Simulation summary

Formula; Symmetry; System; Method; Remark; Result
Ga3InN2As2; Pm; -; r2SCAN-L; -; density of states within about 0.2 eV of the Fermi level 0.075 states/eV per atom
Ca2In; Cmcm; at 1.5 GPa; r²SCAN; doubtful; density of states within about 0.2 eV of the Fermi level 0.653 states/eV per atom
SrNiCuAu; Pm; +1% biaxial strain in the (100) plane, other dimensions held; LDA; -; "density of states within about 0.2 eV of the Fermi level 0.454 states/eV per atom; energy relative to the unstrained cell 2.327 meV/atom; mean in-plane stress, positive in tension 1.799 GPa"
TaFe3; Pm-3m; -; MS-B86bl; -; "density of states within about 0.2 eV of the Fermi level 0.624 states/eV per atom; mean Fermi velocity 3.704 10⁵ m/s; spin polarisation near the Fermi level -39.23 %; largest spin moment on one atom 1.036 μB"
NiAu; R-3m; on the lattice of PtAu; PBEsol+SOC; -; "density of states within about 0.2 eV of the Fermi level 1.506 states/eV per atom; largest spin moment on one atom 0.563 μB; largest orbital moment on one atom, in size 0.086 μB"
CoSn4; P4/nbm; +0.5% biaxial strain in the (001) plane; PBEsol; doubtful; "density of states within about 0.2 eV of the Fermi level 0.424 states/eV per atom; energy relative to the unstrained cell 0.652 meV/atom"
Fe4Cd3Ge; P4/mmm; -; optB86b-vdW; -; "density of states within about 0.2 eV of the Fermi level 0.918 states/eV per atom; spin polarisation near the Fermi level -61.08 %; largest spin moment on one atom 2.524 μB"
La2Ir3CuGa4; P-4m2; +2% biaxial strain in the (110) plane; optB88-vdW; -; density of states within about 0.2 eV of the Fermi level 0.705 states/eV per atom
Ru3RhPt2; P3m1; -; r²SCAN; -; density of states within about 0.2 eV of the Fermi level 1.039 states/eV per atom
RbMnSe2; I-4m2; -; PBEsol; -; "density of states within about 0.2 eV of the Fermi level 0.458 states/eV per atom; mean Fermi velocity 3.272 10⁵ m/s; spin polarisation near the Fermi level 99.98 %; largest spin moment on one atom 3.675 μB; magnetocrystalline anisotropy (positive for an easy axis) -0.004 meV/atom; magnetocrystalline anisotropy per volume (positive for an easy axis) -0.025 MJ/m³"
Zr2CoNiSi2; C2/m; +0.75% uniaxial strain along [100]; OFR2; -; density of states within about 0.2 eV of the Fermi level 0.597 states/eV per atom
AlB2-type ZrB2; -; -2% uniaxial strain along [1-100]; HSE06; -; "density of states within about 0.2 eV of the Fermi level 0.080 states/eV per atom; energy relative to the unstrained cell 7.761 meV/atom; uniaxial stress, positive in tension -12.36 GPa"
Pt5LiAg2; I4/mmm; +3% biaxial strain in the (001) plane; vdW-DF3-opt2; -; density of states within about 0.2 eV of the Fermi level 0.659 states/eV per atom
WIr2Co; Amm2; -; HSE12s; -; "density of states within about 0.2 eV of the Fermi level 0.339 states/eV per atom; spin polarisation near the Fermi level 45.42 %; largest spin moment on one atom 2.463 μB"
Nb3W2; C2/m; -; PBEsol; -; "density of states within about 0.2 eV of the Fermi level 0.738 states/eV per atom; shear modulus (Hill average) 62.94 GPa; Young's modulus (Hill average) 173.3 GPa; Poisson's ratio (Hill average) 0.377; longitudinal speed of sound in a polycrystal 4.960 km/s; transverse speed of sound in a polycrystal 2.208 km/s"
Rh6PdPt; Cmmm; -; r²SCAN; -; density of states within about 0.2 eV of the Fermi level 1.454 states/eV per atom
MnCoAs3; Cmmm; -; optPBE-vdW; -; "density of states within about 0.2 eV of the Fermi level 0.546 states/eV per atom; spin polarisation near the Fermi level -32.53 %; largest spin moment on one atom 3.146 μB"
Ru3Ir2Ni2; R-3m; -; r²SCAN; -; density of states within about 0.2 eV of the Fermi level 1.209 states/eV per atom
Ti2Cr2N3; I4/mmm; +6.75% shear strain between [110] and [001]; PBEsol; -; "density of states within about 0.2 eV of the Fermi level 0.591 states/eV per atom; energy relative to the unstrained cell 18.58 meV/atom; shear stress 9.313 GPa"
RuIr3; Pm-3m; -; r2SCAN+SOC; -; density of states within about 0.2 eV of the Fermi level 0.935 states/eV per atom
Nb5MoRu4; P4/mmm; -; WC; -; density of states within about 0.2 eV of the Fermi level 1.126 states/eV per atom
NiMgAs; F-43m; -; r²SCAN; -; "density of states within about 0.2 eV of the Fermi level 0.518 states/eV per atom; mean Fermi velocity 5.848 10⁵ m/s; shear modulus (Hill average) 43.01 GPa; Young's modulus (Hill average) 113.4 GPa; elastic constant C11 160.2 GPa; elastic constant C12 76.10 GPa"
CuNi2InSb; P3m1; -; r2SCAN+rVV10; -; density of states within about 0.2 eV of the Fermi level 0.340 states/eV per atom
Co2PtCu4; P1; -; r²SCAN; -; "density of states within about 0.2 eV of the Fermi level 0.518 states/eV per atom; spin polarisation near the Fermi level -46.52 %; largest spin moment on one atom 1.958 μB"